First-principles data

compound	case	functional	remark	defect-induced initial-state ΔEB(Ge 2p) for one atom at a distance of 0.0 Å from the defect center [eV]	defect-induced initial-state ΔEB(Ge 2p) for one atom at a distance of 2.5 Å from the defect center [eV]	defect-induced Ge 2p core-level binding energy shift (initial-state approximation, mean of 2 atoms at 2.6 Å from the defect centre) [eV]	defect-induced initial-state ΔEB(O 1s) for one atom at a distance of 2.9 Å from the defect center [eV]	defect-induced initial-state ΔEB(O 1s) for one atom at a distance of 3.2 Å from the defect center [eV]	defect-induced initial-state ΔEB(Ge 2p) for one atom at a distance of 3.2 Å from the defect center [eV]
GeO₂/Ge(001) interface	Ge dangling bond (backed by three Ge) (charge -1; 1.1 Å into the Ge from the interface; nearest its centre are Ge at 0.0 Å, Ge at 2.5 Å and Ge at 2.6 Å) in a stack	PBEsol on HSE06 geometries	atoms' shifts narrowly missed their lab check; one small model of the interface	-0.61	-0.39	-0.41	-0.11	-0.12	-0.12